Within r2SCAN+U, LaBiZnFeO6 [Pc] is found to have a magnetic moment per atom of 0.00 μB/atom.